First-principles data

crystal; space group; case; method; remark; result
Ti2NbAl5; I4/mmm; Zn-on-Al substitution (next to 8 Al and 4 Nb), 1/25 substitution; GGA-PBEsol; -; mean density of states in a window of roughly ±0.4 eV centred on E_F 0.592 states/eV per atom
TiTa2; I4/mmm; Sn-on-Ta substitution, 1/18 substitution; r²SCAN; -; mean density of states in a window of roughly ±0.4 eV centred on E_F 1.365 states/eV per atom
Sc2SiS; Cmcm; As substituting for Si, 1 in 8; MS-B86bl; -; mean density of states in a window of roughly ±0.4 eV centred on E_F 0.471 states/eV per atom
InTe; Fm-3m; -; LDA; -; mean density of states in a window of roughly ±0.4 eV centred on E_F 0.451 states/eV per atom
Pt9CuZn2; P4/mmm; Au-on-Zn substitution, dopant: Au, 12.5%; r2SCAN+SOC; -; mean density of states in a window of roughly ±0.4 eV centred on E_F 0.759 states/eV per atom
CaFe2SiP; I4mm; neutral Si vacancy, 25-atom cell; r²SCAN; doubtful: the cells may be in different spin or electronic states, so their differences needn't come from the stated change; "mean density of states in a window of roughly ±0.4 eV centred on E_F 0.521 states/eV per atom; total spin magnetic moment of the cell 10.06 Bohr magnetons"
BaNi3Ga2; P-1; Sr-on-Ba substitution, 1/4 substitution; GGA-PBEsol; -; mean density of states in a window of roughly ±0.4 eV centred on E_F 0.669 states/eV per atom
SnGe4; Cm; -; r2SCAN+rVV10; -; mean density of states in a window of roughly ±0.4 eV centred on E_F 0.033 states/eV per atom